DFT results

| Compound | Space group | Case | lab value | Theory | Remark | Result |
|---|---|---|---|---|---|---|
| Fe2Co3Pt3 | P-4m2, tetragonal | substitutional Cu impurity at the Fe site (Cu(Fe)) (next to 8 Co and 4 Pt), x_Cu = 25% | - | PBE | - | density of states within about 0.4 eV of the Fermi level 0.956 states/eV per atom; spin polarisation near the Fermi level -49.67 %; net spin moment of the cell 21.34 μB; largest spin moment on one atom 2.936 μB |
| KPd2O3 | R-3m | Sr substituting for K, 1 in 8 | - | MACE-MPA-0 (machine-learned potential) | - | substitution energy -1.97 eV |
| thortveitite-type cadmium pyrovanadate | - | - | - | LDA | - | bulk modulus 104 GPa |
| Ag (silver) | - | Au on a lattice site (Au(Ag)), site fraction 1/27 | - | WC | doubtful | density of states within about 0.4 eV of the Fermi level 0.287 states/eV per atom |
| Cr3Si-type Nb3Sb | - | neutral Sb-site vacancy (V(Sb)), 32-atom simulation cell, Nb-rich chemical potentials | - | r2SCAN | - | formation energy 4.18 eV |
| ilmenite-type lithium tantalate | - | (0001) surface plane, 19.3 Å thick | - | PBEsol | - | ionization energy 6.76 eV |
| Al2NP | R3m | neutral Al interstitial, 28-atom cell, from the pure elements | - | r2SCAN | - | formation energy 2.46 eV |
| Fe2AsCl | P4mm, tetragonal | two-dimensional crystal, 2 layers thick | - | LDA | doubtful | work function 5.34 eV |
| TiCoCuAl | P4mm, tetragonal | - | - | SevenNet-0 (machine-learned potential) | - | shear modulus (Hill average) 38.03 GPa; Young's modulus (Hill average) 104.9 GPa; elastic constant C11 185.8 GPa; elastic constant C12 156.8 GPa; elastic constant C13 129.9 GPa; elastic constant C33 140.6 GPa |
| Mg5Cd2Se7 | Immm, orthorhombic | - | - | r2SCAN | - | density 5.018 g/cm³; mean distance to the nearest neighbour 2.749 Å; lattice constant a 3.914 Å; lattice constant b 5.542 Å; lattice constant c 27.43 Å; mean distance from Cd to its 6 nearest neighbours 2.800 Å |
| TiTaSi2 | Immm, orthorhombic | (100) surface plane, 3.6 Å thick | - | WC | doubtful: it includes the strain energy of another functional's geometry | surface energy 2.28 J/m² |
| rocksalt tin monosulfide | Fm-3m, cubic | - | - | PET-MAD-S 1.6 (machine-learned potential) | - | highest zone-centre vibration of the computed cell 96.19 cm⁻¹ |
| PbF2 (lead fluoride) | R-3m, rhombohedral | substitutional Bi impurity at the Pb site (Bi(Pb)), 25% Bi-doped, under -3% (111) epitaxial strain | undoped PbF2 (CaF2 type, Fm-3m): band gap = 5.0 eV (approximate) | HSE06 | - | calculated widest gap near the Fermi level 3.911 eV; calculated gap between filled and empty levels 0.822 eV; net spin moment of the cell 1 μB; largest spin moment on one atom 0.583 μB |
| SbSeBr (antimony selenobromide) | Pnma, orthorhombic | neutral Se-on-Br antisite defect (Se(Br)), 24 atoms/cell | - | PBE+D3(BJ) | doubtful: the moment doesn't fit the electron count, so bands are partly filled on this k-mesh | net spin moment of the cell 0.787 μB; largest spin moment on one atom 0.196 μB |
| BaNi2AsP | I4mm, tetragonal | (100) surface plane, 7.9 Å thick | - | PBEsol | - | mean distance to the nearest neighbour 2.414 Å; distance between the film's outermost nuclei 6.335 Å; shortest distance between two atoms 2.132 Å |
| α-silicon nitride | - | neutral Si-site vacancy (V(Si)) (site 2 of 2), 28 atoms/cell | - | PBE | - | net spin moment of the cell 4 μB; largest spin moment on one atom 0.952 μB |
| LaIr3B2 | P6/mmm, hexagonal | neutral La-site vacancy (V(La)), 36-atom simulation cell, with respect to the elemental phases | - | PET-OMAD-S (machine-learned potential) | - | formation energy 3.60 eV |
| TiTaC2 | R-3m, rhombohedral | (11-20) surface plane, 9.3 Å thick | - | PBEsol | - | density of states within about 0.2 eV of the Fermi level 0.373 states/eV per atom |
| TiMoCN | P3m1 | neutral Mo vacancy (next to 3 C and 3 N), 32-atom cell | - | PBEsol | - | mean outward shift of the defect site's first shell of neighbours 0.117 Å; largest shift of a host atom 0.229 Å |
| MoRu2Al | Fm-3m, cubic | substitutional Ga impurity at the Al site (Ga(Al)), site fraction 1/8 | - | MACE-MPA-0 (machine-learned potential) | - | substitution energy 0.78 eV |
| Co2C (dicobalt carbide) | Pnnm, orthorhombic | (100) surface plane, 10.8 Å thick | - | PBEsol | - | surface energy 2.73 J/m² |
| cristobalite-type BPO4 | I-4 | Sn substituting for B, 1 in 8 | - | PBEsol | - | net spin moment of the cell 1 μB; largest spin moment on one atom 0.334 μB |
| NbMoSe3Te | P3m1, trigonal | substitutional S impurity at the Se site (S(Se)) (site 1 of 3), site fraction 1/12 | - | rev-vdW-DF2 | doubtful: the cells may differ in a second way, such as a distortion that only some of them made, so their differences needn't come from the stated change | density of states within about 0.4 eV of the Fermi level 0.496 states/eV per atom |
| brookite titanium dioxide | - | (010) surface plane, 9.2 Å thick | TiO2 (brookite, Pbca): mean surface energy = 1 J/m² (calorimetry) | SevenNet-l3i5 (machine-learned potential) | - | surface energy 0.78 J/m² |